Computed values

We ran r2SCAN+rVV10 on HfCp2Cl2 adsorbed on Ru(0001), with a full layer of H in fcc hollows (coverage 0.99 per nm², intact) and found that its net Bader charge on the adsorbate is -0.02 e and its work function change on adsorption is 0.06 eV.
When SiH3(NMe2) adsorbed on Si(110), with one H on each top Si atom (coverage 0.80 per nm², intact) is calculated with r2SCAN+rVV10, the net Bader charge on the adsorbate is 0.00 e and the vacuum level shift on adsorption is -0.13 eV.
We ran r2SCAN+rVV10 on SiMe4 adsorbed on fluorinated β-Ga2O3(010), with 2.9 terminal F and 8.7 bridging F per nm² (coverage 0.73 per nm², intact) (remark: the surface is metastable, as it has a lower form; a bond of the surface opens) and found that its net Bader charge on the adsorbate is 0.31 e and its vacuum level shift on adsorption is -0.94 eV.
We ran r2SCAN+rVV10 on O3 on unpassivated, bare Rh(111) (coverage 1.01 per nm², intact) (remark: at best metastable, as a reacted form is lower in r2SCAN+rVV10) and found that its net Bader charge on the adsorbate is -0.89 e and its work function change on adsorption is 0.39 eV.
When IrCp adsorbed on Si-terminated IrSi(011) (axes b < a < c) is calculated with rev-vdW-DF2, the net Bader charge on the adsorbate is -0.43 e, the work function change on adsorption (one adsorbate per 1.57 nm²) is -0.70 eV and the highest harmonic wavenumber of the adsorbate is 3162 cm-1.
When CH3C(CH2)NCCH(ads) on CoSi(100) with Co/Si termination is calculated with rev-vdW-DF2, the net Bader charge on the adsorbate is -0.92 e, the work function change on adsorption (one adsorbate per 1.17 nm²) is -0.41 eV and the highest harmonic wavenumber of the adsorbate is 3095 cm-1.
We ran r2SCAN+rVV10 on MoF6 adsorbed on hydroxylated hexagonal La2O3(0001), with 10.0 OH per nm² (coverage 0.83 per nm², intact) (remark: one of several forms of this termination; the surface is metastable, as it has a lower form; a bond of the surface opens) and found that its net Bader charge on the adsorbate is -0.82 e and its vacuum level shift on adsorption is 1.43 eV.
We ran r2SCAN+rVV10 on EtOH adsorbed on diamond(100)-(2×1), with one H on each dimer atom (coverage 0.99 per nm², intact) and found that its net Bader charge on the adsorbate is -0.01 e and its vacuum level shift on adsorption is -0.04 eV.
When W(CH3)3 adsorbed on the W(110) surface is calculated with rev-vdW-DF2, the net Bader charge on the adsorbate is -0.49 e, the work function change on adsorption (one adsorbate per 1.14 nm²) is -0.28 eV and the highest harmonic wavenumber of the adsorbate is 3023 cm-1.
When H2O2 adsorbed on OH-terminated amorphous SiO2 (4.1 OH nm⁻²) (coverage 0.69 per nm², intact) is calculated with r2SCAN+rVV10 (remark: one small patch, and a learned potential made the glass; the surface is metastable, as it has a lower form), the net Bader charge on the adsorbate is 0.01 e and the vacuum level shift on adsorption is 0.21 eV.
When the H2 adsorbate on Ir(111) with an existing adlayer of 1.2 C5H4Me per nm² (1.61 nm² cell) is calculated with rev-vdW-DF2, the net Bader charge on the adsorbate is -0.01 e, the work function change on adsorption is 0.00 eV and the highest harmonic wavenumber of the adsorbate is 4227 cm-1.
When WF6 adsorbate on chlorinated P2_1/c HfO2(-111), 2.3 terminal and 6.9 bridging Cl nm⁻² (coverage 0.76 per nm², intact) is calculated with r2SCAN+rVV10, the net Bader charge on the adsorbate is -0.02 e and the vacuum level shift on adsorption is -0.08 eV.
We ran r2SCAN+rVV10 on SiH4 on the unpassivated (10-10) face of wurtzite ZnO (coverage 0.75 per nm², intact) (remark: at best metastable, as a reacted form is lower in r2SCAN+rVV10) and found that its net Bader charge on the adsorbate is 0.05 e and its vacuum level shift on adsorption is -0.23 eV.
We ran r2SCAN+rVV10 on WOCl4 adsorbed on bare NiSi(010), in the setting Pnma, whose b is the shortest axis (coverage 0.89 per nm², intact) (remark: the thin slab distorts; the surface is metastable, as it has a lower form; at best metastable, as a reacted form is lower in r2SCAN+rVV10) and found that its net Bader charge on the adsorbate is -1.78 e and its work function change on adsorption is 0.57 eV.
We ran r2SCAN+rVV10 on Si2Cl6 adsorbate on NH2/NH-terminated β-Si3N4(0001) (6.0 NH2 nm⁻², 6.0 NH nm⁻²) (coverage 0.67 per nm², intact) and found that its net Bader charge on the adsorbate is -0.06 e and its vacuum level shift on adsorption is 1.44 eV.
We ran r2SCAN+rVV10 on SiMe3Cl adsorbed on hydroxylated anatase TiO2(001), with 4.7 terminal OH per nm² (coverage 0.78 per nm², intact) (remark: the real surface's reconstruction is left out) and found that its net Bader charge on the adsorbate is 0.03 e and its vacuum level shift on adsorption is -0.20 eV.
We ran rev-vdW-DF2 on CH3N(CH2)CHCN(CH3)CH3 adsorbed on the Co(0001) surface and found that its net Bader charge on the adsorbate is -0.75 e, its work function change on adsorption (one adsorbate per 0.85 nm²) is -1.73 eV and its highest harmonic wavenumber of the adsorbate is 3027 cm-1.
When CH3N(CH2)CH2(ads) on Al3Sc(111) with Al/Sc termination is calculated with rev-vdW-DF2, the net Bader charge on the adsorbate is -1.33 e, the work function change on adsorption (one adsorbate per 1.16 nm²) is -0.64 eV and the highest harmonic wavenumber of the adsorbate is 3027 cm-1.
We ran rev-vdW-DF2 on Al(CH3CH(CH2)CH3)(CH2CHCH2) adsorbed on Al/Ir-terminated IrAl(110) and found that its net Bader charge on the adsorbate is 0.44 e, its work function change on adsorption (one adsorbate per 1.02 nm²) is -0.65 eV and its highest harmonic wavenumber of the adsorbate is 3065 cm-1.
We ran rev-vdW-DF2 on AlH(CH3) adsorbed on the Al/Ni-terminated (110) surface of NiAl precovered with Al at 12.8 nm⁻² (0.94 nm² cell) (remark: an adsorbed state may be short-lived) and found that its net Bader charge on the adsorbate is -0.16 e, its work function change on adsorption is -0.09 eV and its highest harmonic wavenumber of the adsorbate is 3025 cm-1.
When SiClF* on TiSi2(131) (C54 phase, Si/Ti termination, cell with a < b < c) is calculated with rev-vdW-DF2 (remark: some starts fell apart, so it may be short-lived), the net Bader charge on the adsorbate is -0.69 e, the work function change on adsorption (one adsorbate per 1.11 nm²) is 0.26 eV and the highest harmonic wavenumber of the adsorbate is 537 cm-1.
We ran rev-vdW-DF2 on Al(hfac)(CH3) adsorbed on Cu(111) (hfac: hexafluoroacetylacetonate) and found that its net Bader charge on the adsorbate is 0.28 e, its work function change on adsorption (one adsorbate per 1.41 nm²) is -0.10 eV and its highest harmonic wavenumber of the adsorbate is 3145 cm-1.
We ran r2SCAN+rVV10 on adsorbed TiF4 on clean RuAl(110) (coverage 1.00 per nm², intact) and found that its net Bader charge on the adsorbate is -1.01 e and its work function change on adsorption is 0.57 eV.
When CH2C(C)O adsorbed on the Mo(321) surface is calculated with rev-vdW-DF2, the net Bader charge on the adsorbate is -1.71 e, the work function change on adsorption (one adsorbate per 1.11 nm²) is 0.02 eV and the highest harmonic wavenumber of the adsorbate is 3084 cm-1.